formula; system; theory; remark; result
N2 adsorbed on C6H6-precovered Mo(110) with 1.7 C6H6 per nm²; simulation cell of 1.75 nm² in the surface plane; rev-vdW-DF2; this method missed its lab check on clean surfaces; adsorption energy (negative values indicate binding) -1.64 eV
HCN on N-precovered Ir(111) (3.9 N/nm²); simulation cell of 1.03 nm² in the surface plane; RPBE//rev-vdW-DF2; the same calculation in rev-vdW-DF2 missed its lab check on clean surfaces; "adsorption energy (negative values indicate binding) -0.46 eV; ΔΔE_ads vs. clean surface (positive = weaker binding) 0.21 eV"